At the optB88-vdW on rev-vdW-DF2 geometries level, an ordered monolayer of the phosphonic acid C12H11O3P (R-PO(OH)2 → RPO3H* + ½ H2, R = biphenyl-4-yl) on bare (110)-oriented RuAl surface (3.99 molecules/nm², 2 per cell) (remark: not checked against measurements; r2SCAN+rVV10's magnetism here may be an artefact) shows a reaction energy per molecule relative to the uncoated surface and gas-phase molecules (negative = favorable) of -2.88 eV.
According to r2SCAN meta-GGA, a Ga atom (bonded to 4 O; 3.24 Å from the defect) at an O vacancy with one H 2.2 Å away (charge -1; as H on metal; the missing O was bonded to 2 Ga and 1 Zn; the metals nearest to the vacant site are Ga at 1.2 Å, Zn at 1.9 Å, Ga at 2.4 Å, Ga at 2.7 Å and Zn at 3.1 Å) in amorphous gallium zinc oxide with an atomic Ga:Zn ratio of 2:1 (remark: such values missed their lab check; a learned potential made the glass; metals trap two of the electrons; the sign means little, as η is near 1) has a nuclear quadrupole coupling constant C_Q of ⁷¹Ga of -13.8 MHz and a quadrupolar asymmetry parameter η$_Q$ of 0.98.
At the HSE06 on r²SCAN geometries level, ceria in Fm$\bar{3}$m (CaF2-type, under uniaxial tensile stress along [100]) (remark: the same calculation in r2SCAN missed its lab check; in r2SCAN an instability sets in before the peak) shows an estimated ideal tensile strength σ$_{ideal}$ at the r2SCAN peak-stress strain of 88.8 GPa.
According to DD-PBE0 on HSE06 geometries, Co on Si's site in 3C-SiC in F-43m (3C polytype, charge 0, spin 1/2, about Cs symmetry, nucleus: C with 3 Si at 1.86 to 1.90 Å and 1 Co at 1.93 Å, 1.93 Å from the atom with the most spin) has an isotropic ¹³C hyperfine coupling constant of -17.8 MHz, an anisotropic ¹³C HFC A$_{aniso}$ (A∥ = A$_{iso}$ + 2A_aniso) of -6.74 MHz and a net spin within the atom's Voronoi cell of -0.052 electrons.
At the r²SCAN+rVV10//rev-vdW-DF2 level, solid Cr(py)(CO)3 (molecular crystal, SG P21/c, 4 f.u./primitive cell) (remark: the same calculation in rev-vdW-DF2 missed its lab check on differences between like compounds; melting and decomposition are ignored) shows a log10 of the vapor pressure in Pa at 25 °C of -2.0, a log10 of the vapor pressure in Pa at 75 °C of 0.5, a log10 of the vapor pressure in Pa at 125 °C of 2.4 and a temperature giving 1 Torr saturation vapor pressure over the solid of 389 K.
According to r²SCAN molecular dynamics, the recoil ejection of Hf from the surface of initially bare monoclinic HfO2(-111), then modified (O replaced by S: 6.9 per nm²) (kick along the outward normal to the Hf atom, which has 5 Hf-S bonds to the surface and lies 1.21 Å below the highest atom, 1.31 nm² cell at 0 K) (remark: not checked against measurements; it passes close to another atom) has a minimum recoil energy for the Hf to leave as HfS$_3$ of 15.7 eV.
According to GGA-PBEsol, the band of the O-H stretch of hydrogen-bonded OH bonded to Si (the lower in wavenumber of 2 such; one mode per cell) at the reacting site before the step O-H* + SiMe3(NEt2) → O-SiMe2(NEt2)* + CH4 on amorphous SiO$_2$ surface model (OH coverage = 4.1 nm⁻²) (in-plane cell area of 1.5 nm²) (remark: not checked against measurements; one small patch, and a learned potential made the glass; rough, from few k-points) has an infrared band strength per cell, summed over the two in-plane axes of 2600 km/mol.
According to LC-ωPBE-D3(BJ)/SMD//B3LYP-D4, Hf–O bond cleavage by F⁻ in the hafnium silicate cluster model Hf(OSiH$_3$)$_2$(OH)-OSiH$_3$ in aqueous solution (extra explicit waters: 3, etchant: 1 M, path: new group binds to the metal first) (remark: this method missed its lab check; includes the metal's uptake of water; the metal may hold too few waters; forms with a further bridge, which can be much lower, were left out) has a Gibbs free energy of the reactant complex relative to the separated reactants at 25 °C of -33.6 kJ mol⁻¹, a G$_{rel}$ of the 1st TS (forming Hf–F bond, 25 °C, zero at separated reactants) of 8.1 kJ mol⁻¹, a Gibbs free energy at 25 °C of intermediate Int1 (after the metal binds a new ligand other than water, before bond cleavage) referenced to the infinitely separated reactants of -66.9 kJ mol⁻¹, a Gibbs free energy change from the isolated reactants to the second transition state (involving 2 H transfers) at 25 °C of -29.1 kJ mol⁻¹, a ΔG of the second intermediate vs. separated reactants (bond intact, new ligand other than H2O on the metal, 25 °C) of -36.9 kJ mol⁻¹ and a free energy of the third transition state (Hf-O bond breaking) with respect to the isolated reactants at 25 °C of -4.6 kJ mol⁻¹.
At the rev-vdW-DF2 level, the reaction H2* → 2 H* on Si-terminated IrSi(011) (axes b < a < c) precovered with 7.6 Si per nm² (in-plane cell area 1.57 nm²) (remark: this method missed its lab check on clean surfaces' barriers; the clean surface was searched harder than the layer; the clean surface's value is doubtful; it binds differently on the clean surface) shows a change in apparent activation energy relative to the clean surface, both measured from the gas phase of -0.13 eV.
At the HSE06 on r²SCAN geometries level, Sn on Zn's site at the threading screw (c-type) dislocation in ZnO in P63mc (Burgers vector [0001], line along [0001], lowest core structure found, one defect per 10.4 Å of line) (remark: the same calculation in r2SCAN missed its lab check in Si; the core shifts or is rebuilt, so it depends on the defects' spacing) shows a defect–dislocation interaction energy at defect charge q = +2, with attraction counted as positive of 1.14 eV.
At the HSE06 hybrid DFT level, the Al$_{\mathrm{Hf}}$-Sc$_{\mathrm{Hf}}$ associate in ordered Hf$_{0.5}$Zr$_{0.5}$O$_2$ in Pc (polar orthorhombic phase, Hf and Zr in alternate (001) planes, charge -1, spin 1/2, about C1 symmetry, nucleus: O with 1 Al at 1.99 Å, 1 Hf at 2.05 Å and 1 Zr at 2.19 Å, 2.33 Å from the atom with the most spin) (remark: this charge is never the stable one) shows a smallest-magnitude principal value of the ¹⁷O hyperfine tensor of -11.9 MHz, a ¹⁷O principal hyperfine coupling constant (middle by magnitude) of -12.6 MHz, a ¹⁷O A-tensor eigenvalue of largest magnitude of -105 MHz and a core correction A$_{1c}$ to the ¹⁷O Fermi-contact hyperfine coupling of 26.3 MHz.
At the PBE0-D3(BJ)/SMD//B3LYP-D4 level, the aqueous cleavage of the B-O bond of B(OH)F-OSi(OH)$_3$ (a cluster model of borosilicate glass) by HF with H$_3$PO$_4$ (3 extra explicit H2O, [preassociated etchant] = 1 M, associative mechanism) (remark: this method missed its lab check; the change with temperature is unreliable; rough, as its top isn't a saddle) shows a log10 of the reaction rate per bond in 1/s from the Eyring equation at 80 °C with the preassociated etchant complex at 1 M of 5.8 and a log10 of the reaction rate per bond in 1/s from the Eyring equation at 160 °C with the preassociated etchant complex at 1 M of 5.4.
According to rev-vdW-DF2, an ordered monolayer of the thiol C8H18S (R-SH → RS* + ½ H2, R = octyl) on clean Cu(110) single-crystal surface (remark: not checked against measurements; without the metal adatoms that real thiolates bind; a thicker slab binds a little more weakly; a small difference, which magnifies errors) has a reaction energy ΔE$_r$ per molecule inserted into the monolayer (from 3.72 to 4.46 molecules/nm², negative if downhill) of -2.2 eV and a reaction energy ΔE$_r$ per molecule inserted into the monolayer (from 4.46 to 5.58 molecules/nm², negative if downhill) of -2.1 eV.
At the r²SCAN on r²SCAN+rVV10 geometries level, the reaction Si-OH + CH3OH → Si-OCH3 + H2O of one molecule with one Si-OH bond in SiO$_2$ (amorphous, Si:OH = 6:1, model formula Si$_{36}$O$_{75}$H$_6$) (reaction at Si in 4-fold O coordination, cleaving a representative 1.61 Å bond to O that links 1 H and 1 Si at an angle of 123°) (remark: barely checked against measurements; the glass is a bond-switching model; other bonds change too; probably about 0.2 eV too low, to judge by coupled cluster on molecules; includes the molecule's move from another atom, where it may react more easily) shows an E$_{TS}$ − E(lowest state of the molecule beside the bond) of 1.73 eV.
According to DD-PBE0, H interstitial in amorphous In-Sc-O (In:Sc = 5:1) (mean across sites) (remark: a learned potential made the glass; not checked against measurements; some of its traps are shallow in r2SCAN, and may ionise in a larger cell) has a (+/-) CTL below the CBM of -0.49 eV and an E$_c$ − E(+1/-1), both charge states taken after any downhill hop of -0.50 eV.
At the r²SCAN on HSE06 geometries level, the Fe$_{\mathrm{Ga}}$-Zn$_{\mathrm{Ga}}$ associate in beta-gallium oxide in C2/m (charge 0, spin 2, on the Ga site with 4 O at a mean 1.84 Å and the Ga site with 6 O at a mean 2.00 Å, about C1 symmetry) shows a sum of Fe atomic spin populations of 3.40 electrons, a sum of Ga atomic spin populations of 0.04 electrons, a sum of O atomic spin populations of 0.56 electrons and a sum of Zn atomic spin populations of 0.01 electrons.